DFT results

At the r2SCAN+U level, Ge3Mo2O9 (P-1, #2) shows a calculated band gap of 2.06 eV.